Calculations on Cs₃HSe₂O₈ phase III with r²SCAN yield a 2p-projected electron count per O site in the occupied bands of 4.9 and an occupied O 2p band center relative to the valence band maximum of -1.72 eV.

Calculations on K₆(SeO₅)(SeO₄) (P4₁2₁2) with r²SCAN yield a 3p-projected electron count per K site in the occupied bands of 6.0, an occupied K 3p band center relative to the valence band maximum of -12.81 eV, a 4p-projected electron count per Se site in the occupied bands of 1.4, an occupied Se 4p band center relative to the valence band maximum of -6.38 eV, a 2p-projected electron count per O site in the occupied bands of 5.0 and an occupied O 2p band center relative to the valence band maximum of -2.97 eV.

Calculations on Ti₃MoZn (Cmcm) with r²SCAN yield a 3d-projected electron count per Ti site in the occupied bands of 2.9, a centre of gravity of the occupied Ti 3d states with respect to the Fermi energy of -1.23 eV, a 4d-projected electron count per Mo site in the occupied bands of 5.8, a centre of gravity of the occupied Mo 4d states with respect to the Fermi energy of -1.58 eV, a 3d-projected electron count per Zn site in the occupied bands of 9.9 and a centre of gravity of the occupied Zn 3d states with respect to the Fermi energy of -7.15 eV.

Calculations on Al₂Np₂O₅ (P4/mmm) with r²SCAN+U yield a 3p-projected electron count per Al site in the occupied bands of 0.8, an occupied Al 3p band center relative to the valence band maximum of -5.88 eV, a 6d-projected electron count per Np site in the occupied bands of 1.4, an occupied Np 6d band center relative to the valence band maximum of -5.22 eV, a 5f-projected electron count per Np site in the occupied bands of 4.3 and an occupied Np 5f band center relative to the valence band maximum of -1.39 eV.

Calculations on Rb₂LiPbBr₅ (Cmc2₁) with r²SCAN+rVV10 yield a 4p-projected electron count per Rb site in the occupied bands of 6.0, an occupied Rb 4p band center relative to the valence band maximum of -9.16 eV, a 6s-projected electron count per Pb site in the occupied bands of 2.0, an occupied Pb 6s band center relative to the valence band maximum of -6.33 eV, a 6p-projected electron count per Pb site in the occupied bands of 1.4 and a 4p-projected electron count per Br site in the occupied bands of 5.6.

With r²SCAN, we obtain for FeCo3Sb12 (R-3) a 3d-projected electron count per Fe site in the occupied bands of 7.0, a centre of gravity of the occupied Fe 3d states with respect to the Fermi energy of -1.89 eV, a 3d-projected electron count per Co site in the occupied bands of 8.0, a centre of gravity of the occupied Co 3d states with respect to the Fermi energy of -1.72 eV, a 5s-projected electron count per Sb site in the occupied bands of 1.7 and a centre of gravity of the occupied Sb 5s states with respect to the Fermi energy of -9.29 eV.

With r²SCAN, we obtain for La₈Al₂Ge (C2/m) a 5d-projected electron count per La site in the occupied bands of 2.3, a centre of gravity of the occupied La 5d states with respect to the Fermi energy of -1.28 eV, a 4f-projected electron count per La site in the occupied bands of 0.1, a centre of gravity of the occupied La 4f states with respect to the Fermi energy of -0.90 eV, a 3p-projected electron count per Al site in the occupied bands of 2.1 and a centre of gravity of the occupied Al 3p states with respect to the Fermi energy of -1.32 eV.

With r²SCAN, we obtain for LaRu₂Zn₃ (P6/mmm) a 5d-projected electron count per La site in the occupied bands of 2.4, a centre of gravity of the occupied La 5d states with respect to the Fermi energy of -2.64 eV, a 4f-projected electron count per La site in the occupied bands of 0.2, a centre of gravity of the occupied La 4f states with respect to the Fermi energy of -1.69 eV, a 4d-projected electron count per Ru site in the occupied bands of 7.7 and a centre of gravity of the occupied Ru 4d states with respect to the Fermi energy of -1.91 eV.

With r²SCAN, we obtain for TiTaMnRh (P4mm) a 4d-projected electron count per Rh site in the occupied bands of 8.3 and a centre of gravity of the occupied Rh 4d states with respect to the Fermi energy of -3.78 eV.

With r²SCAN, we obtain for Zr2PtGa8 (P4/mmm) a 4p-projected electron count per Ga site in the occupied bands of 2.0 and a centre of gravity of the occupied Ga 4p states with respect to the Fermi energy of -4.32 eV.

Calculations on La₄PtTeSe₂ (P2/m) with r²SCAN+rVV10 yield a 5d-projected electron count per La site in the occupied bands of 2.1, a centre of gravity of the occupied La 5d states with respect to the Fermi energy of -2.78 eV, a 4f-projected electron count per La site in the occupied bands of 0.2, a centre of gravity of the occupied La 4f states with respect to the Fermi energy of -2.58 eV, a 5d-projected electron count per Pt site in the occupied bands of 8.9 and a centre of gravity of the occupied Pt 5d states with respect to the Fermi energy of -3.42 eV.

With r²SCAN, we obtain for BiScF₆ (R3̄) a 2p-projected electron count per F site in the occupied bands of 5.6 and an occupied F 2p band center relative to the valence band maximum of -2.54 eV.